Calculated properties

1. a-GaZnO (Ga:Zn = 5:1), O atom (bonded to 3 Ga; 2.62 Å from the defect) at interstitial H (charge +1; as a hydroxyl; nearest metals Ga at 2.3 Å, Ga at 2.4 Å, Zn at 2.4 Å, Ga at 2.7 Å and Ga at 2.8 Å): HSE06 on r2SCAN geometries (remark: such values missed their lab check; a learned potential made the glass) ¹⁷O quadrupole coupling constant (C_Q) 4.42 MHz
2. the gas-phase dissociative ionization e⁻ + SnCl2(SMe2) → SnCl(SMe2) + Cl⁺ + 2 e⁻: ωB97M-V//ωB97X-D3(BJ) (remark: not checked against measurements) minimum energy thermochemically required for the reaction at 0 K 17.05 eV
3. B-Ta2O5, substitutional Li impurity at the Ta site: DD-RSH-CAM (remark: this charge state isn't settled) nearest-neighbour distance d_NN of Li (neighbour: O), charge -1 1.92 Å, off-centre displacement of the Li atom at charge -1 0.40 Å, nearest-neighbour distance d_NN of Li (neighbour: O), charge -4 1.90 Å, off-centre displacement of the Li atom at charge -4 0.08 Å
4. splitting of CH2NH2* into co-products CH2* and NH2* on the (111) face of nickel: optB88-vdW//rev-vdW-DF2 (remark: not checked against measurements) reaction energy at infinite separation of the adsorbed species -0.03 eV
5. bare ruthenium(0001), reaction Hf(NO3)4 → HfN4O12* (with its ring open) at a full inhibitor layer of acetic acid (bound by AcOH → C2H3O2* + ½ H2; 7.6 per nm²), less one molecule per cell,, 1.57 nm² cell, gas at 10 Pa: transition-state theory on rev-vdW-DF2//r2SCAN+rVV10 (remark: not checked against measurements; from a constrained structure, not a true saddle; the adsorbed precursor is ionized, so this holds only at about one per cell; the top may be a constrained point on the way into the layer; with estimated vibrations) log10 of the net turnover frequency in s⁻¹ at 150 °C, neglecting competing reactions -1.5, log10 of the net turnover frequency in s⁻¹ at 250 °C, neglecting competing reactions -1.5, log10 of the net turnover frequency in s⁻¹ at 350 °C, neglecting competing reactions -1.6
6. bare (-111) surface of monoclinic ZrO2, Si atom (in C3H9Si; bonded to 3 C, and to O of the surface) of reacted SiHMe3 (split into C3H9Si (on O) and H (on Zr)), coverage 0.75 per nm²: r2SCAN+rVV10 (remark: other products may be lower) shortest Si-C bond distance 1.86 Å, max. Si-C bond distance 1.87 Å, adsorbate–substrate bond distance d(Si–O) 1.66 Å, Δz above the uppermost heavy atom of the adsorbate-free surface 1.7 Å
7. gas-phase reaction La(NH2)3 → La(NH2)2 + NH2: PBE0-D3(BJ) initial-state La-N bond length for the ligand that is lost 2.278 Å, total Wiberg-Mayer bond index to the leaving ligand 1.04, relaxed stretching force constant of the bond being broken 187 N/m, QTAIM charge of the leaving ligand in the reactant -0.69 e, unrelaxed electronic dissociation energy 394 kJ mol⁻¹
8. bare copper(111), RuO4 adsorbed on a full inhibitor layer of trichloro(propyl)silane (bound by Si(nPr)Cl3 → SiC3H7Cl2* + Cl*; 2.0 per nm²), less one molecule per cell,, 1.48 nm² cell, gas at 10 Pa: transition-state theory on rev-vdW-DF2//r2SCAN+rVV10 (remark: not checked against measurements; with estimated vibrations) common logarithm of the fraction of sites occupied by the intact molecule at equilibrium at 250 °C, disregarding reactions 0.0
9. neutral Ar atom interacting with a neutral Sr atom in vacuum, lowest electronic state found, classical scattering by the repulsive part of the potential, Sr striking Ar at rest, by laboratory energy: scalar-relativistic r2SCAN (remark: not checked against measurements) nuclear stopping cross section per target atom at a projectile energy of 319 eV 619 eV Å², nuclear stopping cross section per target atom at a projectile energy of 958 eV 1050 eV Å², nuclear stopping cross section per target atom at a projectile energy of 3193 eV 1660 eV Å², nuclear stopping cross section per target atom at a projectile energy of 9580 eV 2380 eV Å²
10. clean InP(110), reaction Si2H6(g) → SiH3* + SiH3* (dissociative adsorption; SiH3 goes to the In atom and SiH3 to the P atom) at two top atoms that surface each other across a trough (bare In and bare P), 1.47 nm² cell: r2SCAN+rVV10 (remark: this method missed its lab check on barriers) transition-state energy above the adsorbed reactants 0.87 eV, relative energy of the TS (separated reactants = 0) 0.23 eV, E_a (reverse) 0.87 eV, overall barrier height, max(E_j − E_i) over all states i and later states j 0.87 eV
11. gas-phase dissociation HfPh(OMe)3 → HfPh(OMe)2 + OCH3: B2GP-PLYP-D3(BJ)//ωB97X-D3(BJ) (remark: not checked against measurements) D_0 5.44 eV
12. Si_3≡Si• defect near the interface of the HfO2/SiO2/Si(001) stack, 0.6 Å into the Si from interface 1, the upper (001) face of Si against SiO2: HSE06 hybrid DFT (remark: one site in one model; this method failed its lab check) disproportionation energy U_eff for 2 D^q → D^(q+1) + D^(q−1), q = 0 0.83 eV
13. MoO2Cl2 adsorbed on Si-terminated hexagonal MoSi2(10-11): RPBE//rev-vdW-DF2 (remark: the same calculation in rev-vdW-DF2 missed its lab check) adsorption energy ΔE_ads (exothermic negative) -1.58 eV, formation energy referenced to solid Mo and gas-phase HCl, H2O and H2 -2.32 eV
14. Zr adatom on suspended graphene with a double vacancy in which 4 of the edge carbons are substituted by N, where it lands, in a periodic sheet of 70 atoms: r2SCAN+rVV10 work function of the face carrying the atom 3.66 eV
15. a 2-atom Ir cluster on graphene, lowest form found, unreacted with the surface: r2SCAN+rVV10 (remark: this method missed its lab check) energy released per atom when isolated adatoms aggregate into the cluster (positive if exothermic) 1.59 eV, adatom detachment energy (one atom, final state an isolated adatom) 3.18 eV, energy per atom above the bulk-metal reference 4.81 eV, E_bind per atom, free-atom reference (positive = stable) 2.77 eV
16. Si2N2O [Cmc21], N on O's site next to a vacancy of O, charge +2, spin 1/2, about Cs symmetry, nucleus: N with 3 Si at 1.70 to 1.73 Å, 2.78 Å from the atom with the most spin, mean of 2 alike: r2SCAN on HSE06 geometries ¹⁴N quadrupole coupling constant e²qQ/h -1.84 MHz, spin density integrated over the atom's Voronoi cell 0.041 electrons
17. a-HfO2 with a surface OH coverage of 6.7 per nm², tetrakis(ethylmethylamido)hafnium adsorbed on a full inhibitor layer of bis(dimethylamino)dimethylsilane (bound by SiMe2(NMe2)2 + H* → SiC4H12N* + C2H7N; 1.7 per nm²), 1.19 nm² cell, gas at 10 Pa: transition-state theory on HSE06-D3(BJ)//r2SCAN+rVV10 (remark: not checked against measurements; one patch of a glass that a learned potential made; with estimated vibrations) common logarithm of the fraction of sites occupied by the intact molecule at equilibrium at 250 °C, disregarding reactions -6.5
18. acetylacetone (enol) adsorbed on amorphous SiO2 with 4.1 Si-CH3 per nm², coverage 0.69 per nm², reacted: C6H11O2 (with CH3 from the surface, on Si), 1 O-H bond opened and 1 C-C and 1 O-H bonds formed: HSE06-D3//r2SCAN+rVV10 (remark: not checked against measurements; one small patch, and a learned potential made the glass; other products may be lower) adsorption energy with surface reaction, referenced to the gas-phase molecule (exothermic negative) -1.62 eV
19. S-doped Nb(110) (one substitutional dopant, site 2.2 Å below the surface): rev-vdW-DF2 (remark: this method missed its lab check on pure metals; a whole plane shifted sideways, so it may depend on the slab's size) S_Nb defect formation energy with chemical potentials from gas-phase H2S minus H2 for S and the elemental solid for Nb -0.52 eV, impurity segregation energy, E(this site) − E(same site type 4.6 Å deep) 0.14 eV
20. NMe3 adsorbed on Co(0001), with a full layer of H in fcc hollows, coverage 1.19 per nm², intact: r2SCAN+rVV10 (remark: not checked against measurements; at best metastable, as a reacted form is lower in r2SCAN+rVV10) adsorbate binding energy E_b (more negative = stronger binding) -0.58 eV
21. amorphous In-Ga-Zn oxide (In:Ga:Zn = 2:1:2), O atom (bonded to 1 In and 3 Zn; 3.37 Å from the defect) at an O vacancy (charge +2; the missing O was bonded to 1 In and 2 Ga; nearest metals Ga at 2.6 Å, In at 2.7 Å, Ga at 2.8 Å, Zn at 3.3 Å and Ga at 3.3 Å): r2SCAN meta-GGA (remark: not checked against measurements; a learned potential made the glass; without the cell's charged background, about 0.2 eV higher per unit of positive charge; with the core hole its sign may differ) initial-state chemical shift of the O 1s binding energy from its mean in the defect-free film -0.24 eV, initial-state O 1s core-level binding energy shift relative to the same atom in the defect-free structure -0.01 eV
22. Cd-doped SrTiO3 perovskite (1 Cd replacing Sr per 8 f.u.), stress-free, space group P-4m2, pseudocubic axes a ≤ b ≤ c: DFT-LDA (remark: the same calculation in r2SCAN+rVV10 missed its lab check; functionals disagree on whether it's polar; omits the quantum motion that keeps real SrTiO3 non-polar) soft-mode frequency ω_s in the a direction 45 cm⁻¹, b-axis soft-mode frequency 45 cm⁻¹, c-axis soft-mode frequency 77 cm⁻¹, proportion of the ionic dielectric response along a arising from the soft phonon 0.95, soft-mode fraction of the ionic dielectric constant along b 0.95, soft-mode share of the c-axis lattice permittivity 0.60
23. Mo(110) with adsorbed HCHO and no other surface species or termination layer, coverage 0.89 per nm², intact: vdW-DF2 shortest adsorbate–surface O–Mo distance 2.14 Å
24. clean (111) surface of iridium, C atom (bonded to 3 H and Al, and to Ir of the surface) of intact adsorbed AlMeCl2, coverage 0.98 per nm²: r2SCAN ΔSCF on r2SCAN+rVV10 geometries (remark: its lab check passed, but had no case like this) E_B(C 1s) (E_F = 0, calibrated to one experimental line) 283.56 eV
25. gaseous Fe(PF3), name: (trifluorophosphine)iron: binary-encounter-Bethe (BEB) theory on Hartree-Fock orbitals with an ωB97M-V threshold (remark: not checked against measurements; Hartree-Fock's electronic state may differ from DFT's; a ground state's spin is unsure) maximum total electron-impact ionization cross section 8.99 Å², incident electron energy at maximum ionization cross section 94 eV
26. ZnInGaO4 [R3m], Au on Zn's site, ordered model, charge +1, no free-carrier scattering, 1e20 defects/cm³, averaged over directions: r2SCAN + T-matrix and Boltzmann transport (remark: this method missed its lab check on dopants that give free carriers; the defect's scattering is probably a little low; the real, disordered material conducts heat much less well) k_L (T = 300 K, boundary scattering length 20 nm) 4.61 W/m-K, k_L (T = 300 K, boundary scattering length 100 nm) 7.25 W/m-K, k_L (T = 300 K, boundary scattering length 1000 nm) 11.7 W/m-K
27. bare Pt(111), reaction MoO2Br2 → MoO2Br* + Br*, 1.07 nm² cell: rev-vdW-DF2//r2SCAN+rVV10 (remark: r2SCAN+rVV10 missed its lab check on barriers; its electronic state is in doubt) E_TS − E(separated reactants) -0.80 eV
28. tetragonal (P42/nmc) ZrO2 with Al on 6.25% of the cation sites, compensating vacancies on 1.56% of the O sites and uncompensated vacancies on 3.12% of the O sites, stress-free, one quasi-random Zr30Al2O61 cell: DFT-LDA (remark: not checked against measurements) shortest lattice parameter of the pseudocubic cell 5.005 Å, intermediate edge length of the pseudocubic cell 5.009 Å, longest pseudocubic lattice parameter 5.084 Å
29. a shorted capacitor of wurtzite GaN (0001) between NiAl(110) electrodes, 8 cation planes thick, CsCl-type NiAl strained to fit the film, abrupt single-domain model: LDA on r2SCAN+rVV10 geometries (remark: the same calculation in r2SCAN+rVV10 missed its lab check; a band edge is near the Fermi level in r2SCAN+rVV10, so carriers may spill into the film; includes any change in the interface's bonding) n-type SBH difference between polarization states (away from minus toward the electrode) -0.76 eV
30. NiAl(110) (clean surface), surface Al atom (bonded to 6 Ni and 4 Al, and to Cl of the adsorbate; level with the adsorbate-free surface's top heavy atom; one of 2 alike) beside reacted SOCl2 (split into OS (on Al and Ni) and 2 × Cl (on Al and Ni)), coverage 1.08 per nm²: r2SCAN ΔSCF on r2SCAN+rVV10 geometries (remark: its lab check passed, but had no case like this; other products may be lower) Al 2p3/2 binding energy shift relative to the substrate peak 0.16 eV, Al 2p3/2 XPS shift due to initial-state effects, measured from the substrate's own peak 0.43 eV, final-state (screening) contribution to the Al 2p3/2 binding energy shift from the substrate line -0.27 eV
31. HfZrO4 [Cmmm], interstitial P: r2SCAN meta-GGA (remark: the spin is unsure; a lower state may be missing) local magnetic moment on the P atom in charge state -4, within its PAW sphere -0.03 μ_B
32. amorphous phase of GeO2, reaction Ge-O + H2O → Ge-OH + H-O of one molecule with one Ge-O bond, at one 1.75 Å bond picked as typical, with the attacked Ge bonded to 4 O, and the leaving O to 2 Ge at an angle of 122° to the bond, with the molecule beside it, before it reacts: r2SCAN+rVV10 (remark: a learned potential made the glass; other bonds change too) q_Bader(attacked Ge) 2.48 e, AIM charge on the departing oxygen atom -1.25 e, atoms-in-molecules (AIM) net charge of the molecule's oxygen -1.27 e, atoms-in-molecules (AIM) net charge of the transferred hydrogen 0.66 e